Computed values

Crystal; Space group; Case; Theory; Remark; Result
W(110) without adsorbates; -; one impact of a neutral 5 eV H atom, incident along the normal, on a line that passes 0.87 Å from W at the top and 0.84 Å from W 2.1 Å below the top, slab at 0 K, depths below the host's highest atom, negative above it; r2SCAN molecular dynamics; "one trajectory, not a mean; leaves out the loss to the electrons, which may be larger"; "kinetic energy of the projectile at t = 0.3 fs 5.57 eV; kinetic energy of the projectile at t = 2.1 fs 6.74 eV; kinetic energy of the projectile at t = 3.8 fs 7.33 eV; kinetic energy of the projectile at t = 5.7 fs 3.90 eV; kinetic energy of the projectile at t = 6 fs 3.67 eV; kinetic energy of the projectile at t = 7.8 fs 7.01 eV"
GaSe/In2Te3 heterobilayer with polar α-In2Se3-type In2Te3; -; 2×2 on √3×√3 cells, rotated by 30°, the polar layer strained to fit, as the polar layer's dipole switches from away from GaSe to toward it; optB86b-vdW; not checked against measurements; "variation of the out-of-plane electrostatic potential step Δφ (upper vacuum minus lower vacuum) 1.587 V; change in the average electrostatic potential at the GaSe atoms relative to that at the polar-layer atoms 0.756 V"
amorphous In2O3; -; In atom (bonded to 6 O at 2.01 to 2.48 Å), defect-free, quenched sample 7; r2SCAN with semicore states; "such values missed their lab check, which had only other elements; a learned potential made the glass"; ¹¹⁵In NQCC (C_Q) -209 MHz
gas-phase abstraction by OH from Ni(dmap)2, giving Ni(CH3N(CH2)CH2CH(CH3)O)(dmap) and H2O; -; dmap: 1-dimethylamino-2-propoxide; ωB97X-V; spin-contaminated; Hirshfeld atomic charge of nickel in product 1 0.27 e
free-standing defect-free H-phase WSe2 monolayer with one Ti adatom, at 2% biaxial tensile strain; -; -; RPBE on r2SCAN+rVV10 geometries; the same calculation in r2SCAN+rVV10 missed its lab check; transition-state energy for penetration relative to the free atom -0.80 eV
monoclinic HfO2; P21/c; Zr_Hf-F_O complex, in its lowest form at each charge; HSE; "the supercell may bias an open shell's anisotropy; not checked against measurements"; "formation energy change ΔE_form of the defect in charge state 0 for a -1.5% hydrostatic change in cell volume 60 meV; formation energy change ΔE_form of the defect in charge state 0 for a +1.5% hydrostatic change in cell volume -57 meV; E_form(ε_biax = -2%) − E_form(ε_biax = 0), (001) plane, q = 0 47 meV; E_form(ε_biax = +2%) − E_form(ε_biax = 0), (001) plane, q = 0 -85 meV; ΔE^f (q = 0, σ ∥ [100], ε = -1%) 30 meV; ΔE^f (q = 0, σ ∥ [100], ε = +1%) -33 meV"
Ta; P42/mnm; Cr migration by the interstitial mechanism; PBEsol on r2SCAN geometries; "not checked against measurements; activation energies built on it missed their lab check"; "energy barrier for migration parallel to [001] 1.25 eV; barrier to long-range 3D migration 1.40 eV"
initially bare Si0.5Ge0.5(100)-p(2×2) with buckled dimers after adsorption of 4.9 Cl per nm²; -; 1.23 nm² cell; HSE06//r2SCAN+rVV10; "one random arrangement of the alloy; r2SCAN+rVV10 missed its lab check on level shifts"; vacuum potential energy step change from the unmodified surface, relative to the deep-slab potential 0.94 eV
sapphire (Al2O3); -; La_Al-Ga_Al complex, in its lowest form at each charge; HSE; not checked against measurements; "P_min (q = 0), lowest principal value of the elastic dipole tensor P_ij (P > 0 for expansion) 22.0 eV; P_2 (q = 0), elastic dipole tensor eigenvalue with P_1 ≤ P_2 ≤ P_3 (positive for expansion) 39.7 eV; P_1 in the 0 charge state (elastic dipole principal values ordered P_1 ≥ P_2 ≥ P_3, positive for dilatation of the crystal) 40.2 eV"
the reaction CH2CHNCH* → CHCHNCH* + H* on Al-terminated NiAl(100); -; -; harmonic transition-state theory on RPBE//rev-vdW-DF2; -; "log₁₀ of the forward rate constant k_f (s⁻¹) at 200 °C 6.3; log₁₀ of the forward rate constant k_f (s⁻¹) at 300 °C 7.6; log₁₀ of the forward rate constant k_f (s⁻¹) at 400 °C 8.4; log10 of the site-normalized backward rate constant in s⁻¹ at unit coverages, 300 °C 3.9"
monoclinic ZrO2; -; Ta_Zr-Cl_O complex, charge 0, spin 1, on the O site with 3 Zr at a mean 2.09 Å, about C1 symmetry, nucleus: O with 3 Zr at 2.15 to 2.21 Å and 1 Ta at 2.16 Å, 2.16 Å from the atom with the most spin; DD-PBE0 on HSE06 geometries; -; "¹⁷O A_iso -0.36 MHz; ¹⁷O anisotropic hfi parameter (A∥ − a)/2 2.47 MHz; spin-up minus spin-down electron count in the atom's Voronoi cell 0.083 electrons"
amorphous indium-gallium oxide (3:1 In:Ga); -; "O atom (bonded to 3 In; 3.95 Å from the defect) at interstitial H (charge -1; as a hydroxyl; nearest metals In at 2.4 Å, In at 2.6 Å, In at 2.8 Å, In at 2.8 Å and In at 3.5 Å)"; r²SCAN; "not checked against measurements; a learned potential made the glass; it may ionize in a larger cell; metals trap two of the electrons, and in HSE06 such forms are almost never as stable as charge +1; includes a lasting rearrangement of the glass; without the cell's charged background, about 0.2 eV higher per unit of positive charge; with the core hole its sign may differ"; "initial-state O 1s core-level shift (CLS) from the mean O binding energy in the defect-free film 0.08 eV; O 1s binding energy shift in the initial-state approximation, relative to the same atom without the defect 0.44 eV"
amorphous indium-gallium oxide (1:2 In:Ga); -; "In atom (bonded to 6 O; to 5 O without the defect; 3.19 Å from the defect) at an O vacancy holding one H (charge +1; as H on metal; the missing O was bonded to 3 Ga; nearest metals Ga at 1.7 Å, Ga at 1.9 Å, Ga at 2.2 Å, In at 3.2 Å and Ga at 3.7 Å)"; LAK on r2SCAN geometries; "such values missed their lab check, which had only other elements; a learned potential made the glass; includes a lasting rearrangement of the glass; the sign means little, as η is near 1"; ¹¹⁵In NQCC (C_Q) 291 MHz
the Σ75 (7-51)[11-2] symmetric tilt grain boundary in rock-salt HfN; -; -; LAK + Landauer transport; the same calculation in r2SCAN missed its lab check on pure metals' clean boundaries; "specific resistance 1.35 fΩ m²; mean electron reflectance 60.6 %; Landauer conductance per unit area 0.4503 ×10¹⁵ S/m²"
cubic Ga7AlAs8; F-43m; P_Ga, an ordered alloy, on the 4a site with 4 As neighbours at a mean 2.46 Å; HSE; spin-orbit coupling matters here, and is left out; "(2+/+) level relative to the valence band maximum 0.72 eV; (2+/+) level's depth below the conduction band minimum 0.76 eV; (+/0) level relative to the valence band maximum 1.05 eV; (+/0) level's depth below the conduction band minimum 0.44 eV"
(111)-oriented TiN with one NH on every N site of the next growth layer; -; Ru atom (bonded to 4 O) of intact adsorbed RuO4, coverage 1.08 per nm²; RPBE ΔSCF on r2SCAN+rVV10 geometries; "not checked against measurements; an idealized termination; a bond of the surface opens; less sure for a transition metal in a compound"; XPS chemical shift of Ru 3d5/2 vs. Ru bonded to 4 O in RuO4(g) (adsorbate-free surface work function added) -9.92 eV